At the r2SCAN level, Sc₂MgNi₃ (P4/mmm) shows a rigidity modulus of 46.0 GPa, an E of 120 GPa, a Poisson's ratio of 0.31, a ρ_calc of 5.35 g/cm³, a K of 106 GPa and a Ranganathan–Ostoja-Starzewski anisotropy index of 0.30. At the r2SCAN level, Na₂Ca₃B₅O₈(SO₄)₂(OH)₂Cl (C2/c) shows a rigidity modulus of 41.1 GPa, an E of 99.5 GPa, a Poisson's ratio of 0.21, a ρ_calc of 2.75 g/cm³, a K of 56.4 GPa and a Ranganathan–Ostoja-Starzewski anisotropy index of 0.44. When it is measured, the density is 2.75 g/cm³ (heidornite). According to r2SCAN+rVV10, BaSrVS₄ (P2₁/m) has a rigidity modulus of 15.7 GPa, an E of 41.3 GPa, a Poisson's ratio of 0.31, a ρ_calc of 3.70 g/cm³, a K of 34.7 GPa and a Ranganathan–Ostoja-Starzewski anisotropy index of 2.4. According to r2SCAN, Hf4N5 (I4/m) has a rigidity modulus of 150 GPa, an E of 369 GPa, a Poisson's ratio of 0.23, a ρ_calc of 11.5 g/cm³, a K of 225 GPa and a Ranganathan–Ostoja-Starzewski anisotropy index of 0.14. According to r2SCAN, Ba₂Au₄Ga₃Si (P4̄m2) has a rigidity modulus of 22.6 GPa, an E of 61.1 GPa, a Poisson's ratio of 0.35, a ρ_calc of 9.59 g/cm³, a K of 69.1 GPa and a Ranganathan–Ostoja-Starzewski anisotropy index of 0.81. According to r2SCAN, Sr₂ScPt₄Ge₃ (P4̄m2) has a rigidity modulus of 31.9 GPa, an E of 87.0 GPa, a Poisson's ratio of 0.36, a ρ_calc of 10 g/cm³, a K of 105 GPa and a Ranganathan–Ostoja-Starzewski anisotropy index of 0.85. At the r2SCAN level, Sc₄SnS₂ (Cmcm) shows a rigidity modulus of 45.3 GPa, an E of 116 GPa, a Poisson's ratio of 0.28, a ρ_calc of 4.19 g/cm³, a K of 89.1 GPa and a Ranganathan–Ostoja-Starzewski anisotropy index of 0.92. According to r2SCAN, SrCr6Ge6 (Amm2) has a rigidity modulus of 69.6 GPa, an E of 162 GPa, a Poisson's ratio of 0.16, a ρ_calc of 6.42 g/cm³, a K of 78.2 GPa and a Ranganathan–Ostoja-Starzewski anisotropy index of 0.24. According to r2SCAN, Nd3BeCrS7 (P63) has a rigidity modulus of 37.1 GPa, an E of 92.6 GPa, a Poisson's ratio of 0.25, a ρ_calc of 4.64 g/cm³, a K of 61.5 GPa and a Ranganathan–Ostoja-Starzewski anisotropy index of 0.10. According to r2SCAN, LaTiSi₃ (P6₃/mmc) has a rigidity modulus of 77.0 GPa, an E of 186 GPa, a Poisson's ratio of 0.20, a ρ_calc of 4.66 g/cm³, a K of 104 GPa and a Ranganathan–Ostoja-Starzewski anisotropy index of 0.07. According to r2SCAN, NbNi6Zn5 (P2/m) has a rigidity modulus of 57.4 GPa, an E of 155 GPa, a Poisson's ratio of 0.35, a ρ_calc of 8.85 g/cm³, a K of 174 GPa and a Ranganathan–Ostoja-Starzewski anisotropy index of 3.6. At the r2SCAN+rVV10 level, C₆H₈N₁₀ (P2₁/c) shows a rigidity modulus of 11.2 GPa, an E of 27.9 GPa, a Poisson's ratio of 0.25, a ρ_calc of 1.62 g/cm³, a K of 8.1 GPa and a Ranganathan–Ostoja-Starzewski anisotropy index of 11. According to r2SCAN, Hf6CoSb2 (P-62m) has a rigidity modulus of 78.6 GPa, an E of 197 GPa, a Poisson's ratio of 0.25, a ρ_calc of 12.4 g/cm³, a K of 133 GPa and a Ranganathan–Ostoja-Starzewski anisotropy index of 0.13. According to r2SCAN, HfTi₂C₂ (R3̄m) has a rigidity modulus of 50.1 GPa, an E of 136 GPa, a Poisson's ratio of 0.36, a ρ_calc of 7.53 g/cm³, a K of 160 GPa and a Ranganathan–Ostoja-Starzewski anisotropy index of 100. At the r2SCAN level, MnPd₂Zn (I4/mmm) shows a rigidity modulus of 62.1 GPa, an E of 164 GPa, a Poisson's ratio of 0.32, a ρ_calc of 9.64 g/cm³, a K of 151 GPa and a Ranganathan–Ostoja-Starzewski anisotropy index of 0.97. At the r2SCAN+rVV10 level, HfSnSe3 (Pnma) shows a rigidity modulus of 17.8 GPa, an E of 44.2 GPa, a Poisson's ratio of 0.24, a ρ_calc of 6.61 g/cm³, a K of 26.5 GPa and a Ranganathan–Ostoja-Starzewski anisotropy index of 1.5.